First-principles data

crystal; system; theory; E_HOMO − E_vac (atom side) [eV]; lowest unoccupied level relative to vacuum on the atom side [eV]
one Sc atom on free-standing monolayer 1T-HfS2 with two S vacancies, one in each face and as close as they can be; where it lands, in a periodic sheet of 46 atoms; HSE06+rVV10 on r²SCAN+rVV10 geometries; -4.44; -4.01
one Hf atom on free-standing monolayer GaSe with one Se vacancy in the upper face; where it lands from above, in a periodic sheet of 63 atoms; HSE06+rVV10 on r²SCAN+rVV10 geometries; -5.37; -3.68